tetragonal hafnium oxide (001) on a gallium fluoride (01-12) substrate by r²SCAN+rVV10 => work of separation 1.98 J/m², shortest distance across 1.93 Å, interface dipole -2.17 eV
amorphous Ta0.7Y0.3O1.6N0.4 on GaN by r²SCAN with hybrid band edges (remark: a learned potential made the glass) => hole barrier 0.338 eV
nickel ditelluride (0001) on a BaMg2P2(0001) substrate by r²SCAN+rVV10 => shortest distance across 2.74 Å, interface dipole 0.98 eV
indium(101)/scheelite-type lead tungstate (001) interface by r²SCAN+rVV10 with HSE06 band edges => electron barrier 0.91 eV
niobium monoboride (111) on a tantalum(V) nitride (001) substrate by r²SCAN+rVV10 (remark: this method failed a lab check: work of separation) => work of separation 3.27 J/m²
film of a-Sr0.6Ca0.4O on gallium nitride by dielectric-dependent PBE0 (remark: a learned potential made the glass) => calculated insulator gap 4.266 eV
NdPt2(100) on a ThGe(100) substrate by r²SCAN+rVV10 => work of separation 2.50 J/m², shortest distance across 2.53 Å, contact potential 0.45 eV
lanthanum hafnate (110) contacted by NdZn(110) by r²SCAN+rVV10 with HSE06 band edges (remark: this method failed a lab check: a barrier's change between two metals on one substrate; 4f levels left out) => electron barrier 1.43 eV, hole barrier 4.47 eV
Ba3Nb2O8(0001)/lead sulfide (100) stack by r²SCAN+rVV10 with HSE06 band edges => valence offset (film less substrate) -3.09 eV
Ba2ZnSb2(010) on a zinc diphosphide (001) substrate by r²SCAN+rVV10 => work of separation 0.93 J/m², shortest distance across 2.75 Å, interface dipole -1.78 eV
CuAu(101) on Mo2N(001) (anti-anatase structure) by r²SCAN+rVV10 => work of separation 2.89 J/m², work of adhesion (at most twice the metal's surface energy) 2.81 J/m², contact angle 0 degrees, spacing 2.17 Å
GaSb/In0.125Al0.4375Ga0.4375Sb on AlSb(001) by HSE06+SOC => electron barrier from the first layer into the second 0.370 eV, hole barrier from the first layer into the second 0.211 eV, calculated first layer's gap 0.466 eV, calculated second layer's gap 1.046 eV
I4mm BaSrTi2O6(100) [perovskite (110)] on F-43m InSb(110) by r²SCAN+rVV10 => work of separation 0.63 J/m², shortest distance across 2.17 Å, interface dipole -0.90 eV
film of a-Zr0.9Al0.1O1.19N0.51 on gallium nitride by r²SCAN (remark: a learned potential made the glass) => insulator density 5.181 g/cm³, insulator's optical permittivity 5.346
ErAuSn(110)/cadmium telluride (110) stack by r²SCAN+rVV10 with HSE06 band edges (remark: 4f levels left out) => valence offset (film less substrate) 1.51 eV, conduction offset (film less substrate) 0.25 eV
tellurium(10-10)/cubic gallium nitride (100) stack by r²SCAN+rVV10 with HSE06 band edges => valence offset (film less substrate) 1.80 eV, conduction offset (film less substrate) -0.79 eV